GGA-PBEsol run on BaIn2O4 (barium indium oxide) in I4_1/amd, #141, F on the O site (FO), sublattice concentration 1/16 finished: ΔE_sub = -0.52 eV
MGGAC run on Rb2AuCuTe2 (rubidium gold copper telluride) in C2/m, #12, (100) surface plane, film 8.0 angstroms in thickness finished: electron affinity χ = 1.82 eV
r²SCAN run on MgZnO2 in P63mc, neutral O vacancy (next to 1 Mg and 3 Zn), 32-atom cell, from the pure elements finished: energy of formation = 4.75 eV
PET-OMat-S (machine-learned potential) run on CoMn2S4 (cobalt manganese sulfide) in C2/m, #12 (remark: not the ground state) finished: bulk modulus B = 92 GPa
r²SCAN run on In4Ga2PAs5 in Pm, #6, neutral In antisite on the Ga site (InGa) (site 1 of 2), supercell of 24 atoms finished: avg. 1NN radial relaxation around the defect (+ outward, − inward) = 0.122 Å, maximum change in position of a host atom = 0.140 Å
r²SCAN run on MgCu6O8 (magnesium copper oxide) in Fm-3m, #225, neutral interstitial Mg (Mg_i), supercell of 30 atoms finished: maximum change in position of a host atom = 3.653 Å
r²SCAN run on Mg2Cr2Fe4B7C in Fmmm, #69, dopants on nearby sites (remark: doubtful: it includes the strain energy of another functional's geometry) finished: energy of the pair relative to the two isolated defects = 0.870 eV
optB88-vdW run on YRh2Sn in I4/mmm finished: density of states within about 0.4 eV of the Fermi energy = 0.496 states/eV per atom
r²SCAN run on intermetallic ScPdGa, film with its surfaces parallel to the (001) planes, ~8 Å thick finished: WF = 4.35 eV
r²SCAN run on Ag3BrI2 (100) surface in Imm2, #44, film 11.3 angstroms in thickness finished: electron affinity χ = 4.11 eV
r²SCAN+rVV10 run on Ac2MnNiO6 (actinium manganese nickel oxide) in C2/m, #12, neutral Ni-site vacancy (VNi), 40-atom supercell, referenced to the pure elements finished: energy of formation = 3.86 eV
HSE run on Ga5Al3P6As2 in Cm, Pb substituting for Al (next to 3 As and 1 P), 1 in 6 (remark: doubtful: it includes the strain energy of another functional's geometry) finished: ΔE_sub = 2.75 eV
HISS+SOC run on Ba3Se2Po (11-20) surface in P-3m1, #164, film 9.5 angstroms in thickness finished: calculated direct band gap = 2.120 eV
r²SCAN+rVV10 run on Sr2CuAsO in P21/m finished: formation enthalpy = -1.66 eV atom⁻¹
vdW-DF2 run on CuCdAlS3 in Cm, (010) surface, 5.7 Å film finished: ionization energy = 5.32 eV
SOGGA run on K2MgSnTe4 (potassium magnesium tin telluride) in I-42m, #121, (100) surface plane, film 8.6 angstroms in thickness finished: γ_surf = 0.22 J m-2